Simulation summary

Sn<sub>6</sub>PAs<sub>3</sub> (R-3m), at a pressure of 0.5 GPa | GGA-PBEsol | lattice parameter along the a axis 9.301 Å | unit cell dimension c 11.63 Å | ρ 5.533 g/cm^3 | ⟨d<sub>NN</sub>⟩ 2.820 Å | shortest P–X distance (X in the first shell) 2.794 Å | distance from P to its farthest first-shell neighbor 2.794 Å
Cr4MnFeB4 (P4/m), +0.75% uniaxial strain along [001] | GGA-PBEsol | lattice parameter along the a axis 5.437 Å | unit cell dimension c 2.901 Å | ρ 7.010 g/cm^3 | ⟨d<sub>NN</sub>⟩ 2.021 Å | shortest B–X distance (X in the first shell) 1.802 Å | distance from B to its farthest first-shell neighbor 1.802 Å
CdSiCS (P3m1), uniaxially strained by -1.5% along [0001] | GGA-PBEsol | lattice parameter along the a axis 3.344 Å | unit cell dimension c 6.312 Å | ρ 5.013 g/cm^3 | ⟨d<sub>NN</sub>⟩ 2.074 Å | shortest C–X distance (X in the first shell) 1.981 Å | distance from C to its farthest first-shell neighbor 2.176 Å
CsK<sub>3</sub>Hg<sub>4</sub>Sb<sub>4</sub> (P2/m), uniaxially strained by +3% along [100] | GGA-PBE | lattice parameter along the a axis 8.767 Å | b lattice parameter 4.835 Å | unit cell dimension c 10.89 Å | ρ 5.537 g/cm^3 | ⟨d<sub>NN</sub>⟩ 3.192 Å | shortest Hg–X distance (X in the first shell) 2.839 Å
In<sub>3</sub>GaTe<sub>2</sub>Se<sub>2</sub> (P3m1), +1.5% (0001) biaxial strain | PBE+D3(BJ) | lattice parameter along the a axis 4.171 Å | unit cell dimension c 16.52 Å | ρ 5.518 g/cm^3 | ⟨d<sub>NN</sub>⟩ 2.703 Å | shortest Ga–X distance (X in the first shell) 2.623 Å | distance from Ga to its farthest first-shell neighbor 2.711 Å
Rb<sub>2</sub>Cu<sub>2</sub>Cl<sub>3</sub>Br<sub>3</sub> (Cm), uniaxially strained by +1% along [100] | GGA-PBEsol | lattice parameter along the a axis 12.27 Å | b lattice parameter 6.857 Å | unit cell dimension c 6.135 Å | ρ 4.145 g/cm^3 | ⟨d<sub>NN</sub>⟩ 2.571 Å | shortest Cl–X distance (X in the first shell) 2.307 Å
Sc4InN5 (I4/mmm) | GGA-PBEsol | lattice parameter along the a axis 3.185 Å | unit cell dimension c 22.66 Å | ρ 5.269 g/cm^3 | ⟨d<sub>NN</sub>⟩ 2.222 Å | shortest Sc–X distance (X in the first shell) 2.197 Å | distance from Sc to its farthest first-shell neighbor 2.312 Å
V<sub>6</sub>GeSi (Pm-3) | GGA-PBEsol | lattice parameter along the a axis 4.690 Å | ρ 6.542 g/cm^3 | ⟨d<sub>NN</sub>⟩ 2.368 Å
InGa<sub>2</sub>AlSb<sub>4</sub> (R3m), +1.5% (0001) biaxial strain | r2SCAN meta-GGA | lattice parameter along the a axis 4.486 Å | unit cell dimension c 43.08 Å | ρ 5.099 g/cm^3 | ⟨d<sub>NN</sub>⟩ 2.689 Å | shortest Al–X distance (X in the first shell) 2.668 Å | distance from Al to its farthest first-shell neighbor 2.720 Å
Na6FeO4 (P63mc) | PBE+U | lattice parameter along the a axis 7.996 Å | unit cell dimension c 5.875 Å
PtPdSe4 (P21/c), -0.8% uniaxial strain along [001] | GGA-PBEsol | lattice parameter along the a axis 7.818 Å | b lattice parameter 5.737 Å | unit cell dimension c 5.817 Å | ρ 7.860 g/cm^3 | ⟨d<sub>NN</sub>⟩ 2.415 Å | shortest Se–X distance (X in the first shell) 2.395 Å
beta-lead(IV) oxide (P4<sub>2</sub>/mnm), uniaxially strained by -2% along [001] | GGA-PBE | lattice parameter along the a axis 5.131 Å | unit cell dimension c 3.375 Å | ρ 8.942 g/cm^3 | ⟨d<sub>NN</sub>⟩ 2.189 Å | shortest O–X distance (X in the first shell) 2.189 Å | distance from O to its farthest first-shell neighbor 2.233 Å; vs observed: unstrained PbO2 (P42/mnm): density 9.37 g/cm³ (298 K); unstrained PbO2 (rutile, P42/mnm): a = 4.93, c = 3.37 Å
Hf<sub>3</sub>ZrTiN<sub>5</sub> (Imm2) | r2SCAN meta-GGA | lattice parameter along the a axis 3.170 Å | b lattice parameter 4.486 Å | unit cell dimension c 15.87 Å | ρ 10.96 g/cm^3 | ⟨d<sub>NN</sub>⟩ 2.220 Å | shortest Zr–X distance (X in the first shell) 2.243 Å
Ge2Ga2Te5 (P-3m1) | r2SCAN+rVV10 | lattice parameter along the a axis 4.091 Å | unit cell dimension c 16.66 Å | ρ 6.345 g/cm^3 | ⟨d<sub>NN</sub>⟩ 2.812 Å
Y<sub>2</sub>Sc<sub>3</sub>N<sub>5</sub> (R-3m), uniaxially strained by -2% along [0001] | GGA-PBEsol | lattice parameter along the a axis 3.289 Å | unit cell dimension c 39.28 Å | ρ 5.180 g/cm^3 | ⟨d<sub>NN</sub>⟩ 2.289 Å | shortest N–X distance (X in the first shell) 2.269 Å | distance from N to its farthest first-shell neighbor 2.362 Å
tungsten disulphide (P6<sub>3</sub>/mmc), uniaxially strained by +0.75% along [1-100] | PBE+D3(BJ) | lattice parameter along the a axis 3.171 Å | unit cell dimension c 12.12 Å | ρ 7.842 g/cm^3 | ⟨d<sub>NN</sub>⟩ 2.407 Å | shortest W–X distance (X in the first shell) 2.407 Å | distance from W to its farthest first-shell neighbor 2.413 Å; vs observed: unstrained WS2 (2H, P63/mmc): a = 3.153, c = 12.323 Å; unstrained WS2 (tungstenite, hexagonal, P63/mmc): density 7.5 g/cm³ (283 K)